- Sn₅Ge₃Si₄ (space group Pm): GGA-PBEsol density of states within about 0.4 eV of the Fermi level 0.126 states/eV per atom